zinc-blende InP, phosphorus-site silicon (SiP), charge 0, spin 1/2, about Cs symmetry, nucleus: In with 4 P at 2.56 to 2.57 Å, 6.47 Å from the atom with the most spin, mean of 2 alike | r2SCAN on HSE06 geometries (remark: sensitive to the k-mesh; the isotropic part lacks core polarization; in a test radical the isotropic part was over 25% off the all-electron value) | isotropic ¹¹⁵In hyperfine coupling a: -19.9 MHz | axial ¹¹⁵In hyperfine coupling b (A∥ = a + 2b): 6.25 MHz
bixbyite In2O3, indium-site technetium (TcIn), charge +3, spin 1/2, on the In site with 6 O at a mean 2.19 Å, about C2 symmetry, nucleus: In with 6 O at 2.10 to 2.39 Å, 3.92 Å from the atom with the most spin, mean of 2 alike | r2SCAN on HSE06 geometries (remark: the isotropic part lacks core polarization) | isotropic ¹¹⁵In hyperfine coupling a: 14.7 MHz | axial ¹¹⁵In hyperfine coupling b (A∥ = a + 2b): 0.74 MHz